When an O atom (bonded to 3 Ga; 3.79 Å from the defect) at interstitial H (charge +1; as a hydroxyl; nearest metals Ga at 2.4 Å, Ga at 2.5 Å, Ga at 2.6 Å, Ga at 2.8 Å and Ga at 3.1 Å) in a-InGaO (In:Ga = 1:5) is calculated with LAK on r2SCAN geometries (remark: such values missed their lab check; a learned potential made the glass; includes a lasting rearrangement of the glass), the NQCC C_Q for ¹⁷O is 6.33 MHz.